DFT-HSE06 predicts that La on Hf's site in monoclinic HfO2 (P21/c) (charge +2, spin 3/2, about C1 symmetry, nucleus: Hf with 7 O at 2.05 to 2.18 Å, 7.05 Å from the atom with the most spin) (remark: a lower, rearranged state exists; the isotropic part lacks core polarization) has a ¹⁷⁷Hf isotropic hyperfine parameter a_iso of -8.54 MHz and a ¹⁷⁷Hf anisotropic hyperfine parameter b (A∥ = a + 2b) of 0.25 MHz.